Computed values

Within r2SCAN, Pt replacing Pd in YPdGe2 [C2/m] (1 in 8) (remark: doubtful: the cells may differ in a second way, such as a distortion that only some of them made, so their differences needn't come from the stated change) is found to have a substitution energy E_sub of -0.56 eV.

Within r2SCAN, As replacing S (site 4 of 4) in Cd4HgS4Se [P1] (1 in 12) is found to have a substitution energy E_sub of 1.96 eV.

Within optB88-vdW, Pb substituting for Zn in chalcopyrite ZnGeP2 [I-42d] (1 in 8) (remark: doubtful: it includes the strain energy of another functional's geometry) is found to have a substitution energy E_sub of 2.74 eV.

Within HSE06, Pd replacing Cu in stannite Cu2CdSiTe4 [I-42m] (1 in 8) (remark: doubtful: it includes the strain energy of another functional's geometry) is found to have a substitution energy E_sub of 0.56 eV.

Within optB88-vdW, Rh replacing Ge in stannite Cu2CdGeSe4 (1 in 4) (remark: doubtful: it includes the strain energy of another functional's geometry) is found to have a substitution energy E_sub of 1.34 eV.

Within r²SCAN+D3(BJ)+SOC, Ga replacing Hg (site 1 of 3) in MgCd3Hg3S7 [P1] (1 in 6) (remark: doubtful: it includes the strain energy of another functional's geometry) is found to have a substitution energy E_sub of -0.54 eV.

La replacing Sr (next to 3 Au and 4 Cu) in Sr2AuCu [P21/m] (1 in 16) was studied in HSE06, where its substitution energy E_sub equals -0.02 eV.

Within r2SCAN, Lu replacing Sc in a sheet of ScI3 (1 in 8) is found to have a substitution energy E_sub of -0.42 eV.

Co substituting for Ni (8-fold site) in Ni3Sb2As2 [P21/c] (1 in 12) was studied in r2SCAN, where its substitution energy E_sub equals 0.30 eV.

In substituting for Sb (site 2 of 3) in hexagonal Sb2Te [P-3m1] (1 in 24) was studied in N12 (remark: doubtful: it includes the strain energy of another functional's geometry), where its substitution energy E_sub equals -0.20 eV.

Ni replacing Pt (4-fold site) in Y2Pt3ZnGa4 [C222] (1 in 9) was studied in r2SCAN, where its substitution energy E_sub equals 1.20 eV.

Within PBEsol+D3(BJ), Al replacing Sn (site 1 of 4) in ordered SnS0.5Se1.5 [P3m1] (1 in 12) (remark: doubtful: it includes the strain energy of another functional's geometry) is found to have a substitution energy E_sub of -0.77 eV.